Simulation summary

Formula & System & Method & Remark & Distance from H to the nearest host atom [Å] & Coordination number of H \\
\hline
one additional H atom incorporated in an amorphous TaC matrix & averaged over amorphous models, bottleneck saddle of the minimum-barrier percolation path & DFT-r2SCAN & a learned potential made the glass & 1.54 & 3.3 \\